According to DFT (PBEsol), neutral Ga_{Te} in Zr2GaBiTe2 (#115) (24 atoms per supercell) has a mean outward shift of the defect site's first shell of neighbours of -0.023 Å and a largest shift of a host atom of 0.078 Å.

At the DFT (r2SCAN) level, neutral V_{Si} (next to 1 Nb, 5 Pt and 2 Si) in NbPt2Si3 (#26) (24 atoms per supercell) shows a mean outward shift of the defect site's first shell of neighbours of 0.007 Å and a largest shift of a host atom of 0.095 Å.

At the DFT (PBEsol) level, a neutral Si vacancy (site 3 of 3) in Ge3Si3N8 (Pm) (28-atom cell) (remark: doubtful: the cell, or its vacuum, may be too small for this result) shows a mean outward shift of the defect site's first shell of neighbours of 0.443 Å and a largest shift of a host atom of 0.866 Å.

At the DFT (PBEsol) level, neutral V_{C} (site 1 of 3) in Ti8C5 (#166) (26 atoms per supercell) shows a mean outward shift of the defect site's first shell of neighbours of 0.056 Å and a largest shift of a host atom of 0.059 Å.

According to PBE+D3(BJ), neutral Mo_{Nb} in NbMoSe4 (#187) (24 atoms per supercell) has a mean outward shift of the defect site's first shell of neighbours of -0.038 Å and a largest shift of a host atom of 0.068 Å.

At the DFT (PBEsol) level, neutral Sc_{Al} in ScInAlN3 (#156) (24-atom supercell at -1.5% (0001) epitaxial strain) shows a mean outward shift of the defect site's first shell of neighbours of 0.069 Å and a largest shift of a host atom of 0.087 Å.

According to DFT (r2SCAN), neutral V_{Al} in AlF3 (#221) (32 atoms per supercell) has a mean outward shift of the defect site's first shell of neighbours of 0.001 Å and a largest shift of a host atom of 0.002 Å.

At the DFT (PBEsol) level, neutral Sn_{Ti} in Ba2TiSnO6 (#38) (40 atoms per supercell) shows a mean outward shift of the defect site's first shell of neighbours of 0.102 Å and a largest shift of a host atom of 0.132 Å.

According to DFT (PBE), neutral V_{Al} in LaYAl2O6 (#155) (40 atoms per supercell) has a mean outward shift of the defect site's first shell of neighbours of 0.143 Å and a largest shift of a host atom of 0.607 Å.

According to DFT (r2SCAN), neutral Nb_{Ta} (site 1 of 3) in Ta5NbN6 (#25) (24 atoms per supercell) has a mean outward shift of the defect site's first shell of neighbours of 0.010 Å and a largest shift of a host atom of 0.011 Å.

At the DFT (PBEsol) level, neutral Ga_{Sb} in CuAu-ordered In0.5Ga0.5Sb (32 atoms per supercell) shows a mean outward shift of the defect site's first shell of neighbours of -0.186 Å and a largest shift of a host atom of 0.222 Å.

At the DFT (PBE) level, neutral V_{Zr} in K2NiF4-type Ba2ZrO4 (35 atoms per supercell) shows a mean outward shift of the defect site's first shell of neighbours of 0.174 Å and a largest shift of a host atom of 0.324 Å.

At the DFT (r2SCAN) level, neutral V_{Si} (site 7 of 8) in ordered Hf0.125Ti0.875Si (#6) (32 atoms per supercell) shows a mean outward shift of the defect site's first shell of neighbours of -0.018 Å and a largest shift of a host atom of 0.148 Å.

According to DFT (r2SCAN), neutral V_{La} (site 2 of 2) in La3Al11 (#12) (28 atoms per supercell) has a mean outward shift of the defect site's first shell of neighbours of -0.042 Å and a largest shift of a host atom of 0.108 Å.

At the DFT (PBE) level, neutral Al_{Sb} (next to 3 Al and 1 Ga) in ordered Ga0.4Al0.6As0.6Sb0.4 (#1) (30 atoms per supercell) shows a mean outward shift of the defect site's first shell of neighbours of -0.089 Å and a largest shift of a host atom of 0.159 Å.

At the DFT (PBEsol) level, neutral In_{Te} (site 2 of 2) in In4Te3 (#166) (28 atoms per supercell) shows a mean outward shift of the defect site's first shell of neighbours of -0.029 Å and a largest shift of a host atom of 0.186 Å.

At the DFT (PBE) level, neutral Si_{Ti} in TiSi (#65) (32 atoms per supercell) shows a mean outward shift of the defect site's first shell of neighbours of -0.014 Å and a largest shift of a host atom of 0.207 Å.

At the DFT (PBEsol) level, neutral V_{Rb} in RbMnSb (#129) (-1.5% biaxial strain in the (001) plane of the ordered structure, 24-atom supercell) shows a mean outward shift of the defect site's first shell of neighbours of -0.034 Å and a largest shift of a host atom of 0.143 Å.

At the DFT (PBEsol) level, neutral V_{N} (site 4 of 4) in In5AlN6 (#146) (24 atoms per supercell) shows a mean outward shift of the defect site's first shell of neighbours of -0.112 Å and a largest shift of a host atom of 0.122 Å.

According to DFT (r2SCAN), neutral Zr_{Hf} (site 2 of 2) in ordered Hf0.75Zr0.25N (#123) (32 atoms per supercell) has a mean outward shift of the defect site's first shell of neighbours of 0.042 Å and a largest shift of a host atom of 0.044 Å.

According to DFT (PBE), neutral W_{Nb} in NbW2 (#139) (27 atoms per supercell) has a mean outward shift of the defect site's first shell of neighbours of -0.017 Å and a largest shift of a host atom of 0.018 Å.

At the DFT (r2SCAN) level, a neutral As vacancy (site 4 of 4) in Ga5As4Sb (Cm) (30-atom cell) shows a mean outward shift of the defect site's first shell of neighbours of -0.234 Å and a largest shift of a host atom of 0.923 Å.

According to DFT (r2SCAN), neutral Nb_{Ti} in TiNb2TaC4 (#10) (32 atoms per supercell) has a mean outward shift of the defect site's first shell of neighbours of 0.024 Å and a largest shift of a host atom of 0.027 Å.

At the PBE+D3(BJ) level, neutral V_{Mo} (site 2 of 2) in TiMo2PtS8 (#156) (36 atoms per supercell) shows a mean outward shift of the defect site's first shell of neighbours of 0.085 Å and a largest shift of a host atom of 0.565 Å.

At the DFT (PBE) level, a neutral F vacancy (next to 2 Co and 1 Fe) in FeCoF4 (Cmmm) (24-atom cell) shows a mean outward shift of the defect site's first shell of neighbours of -0.129 Å and a largest shift of a host atom of 0.178 Å.

At the DFT (PBEsol) level, a neutral Br vacancy in MgSn2Br6 (P-31m) (27-atom cell) shows a mean outward shift of the defect site's first shell of neighbours of -0.210 Å and a largest shift of a host atom of 0.476 Å.

At the DFT (r2SCAN) level, neutral V_{Al} (site 3 of 3) in Al2O3 (#148) (40 atoms per supercell) shows a mean outward shift of the defect site's first shell of neighbours of 0.133 Å and a largest shift of a host atom of 0.180 Å.

At the DFT (r2SCAN) level, a neutral N-on-C antisite in HfMoCN (P3m1) (36-atom cell) shows a mean outward shift of the defect site's first shell of neighbours of 0.002 Å and a largest shift of a host atom of 0.020 Å.

At the DFT (PBEsol) level, neutral V_{Ge} (site 1 of 7) in ordered Sn0.125Ge0.875 (#156) (32 atoms per supercell) shows a mean outward shift of the defect site's first shell of neighbours of -0.312 Å and a largest shift of a host atom of 0.393 Å.

According to DFT (PBE), neutral V_{Ga} (site 1 of 4) in InGa2N3 (#156) (36 atoms per supercell) has a mean outward shift of the defect site's first shell of neighbours of 0.330 Å and a largest shift of a host atom of 0.362 Å.

At the PBE+D3(BJ) level, a neutral Se-on-Te antisite (site 1 of 2) in Ga2TeSe (P3m1) (32-atom cell) shows a mean outward shift of the defect site's first shell of neighbours of -0.058 Å and a largest shift of a host atom of 0.058 Å.

According to DFT (PBEsol), neutral V_{Sn} in Heusler LiAg2Sn (32 atoms per supercell) has a mean outward shift of the defect site's first shell of neighbours of -0.256 Å and a largest shift of a host atom of 0.256 Å.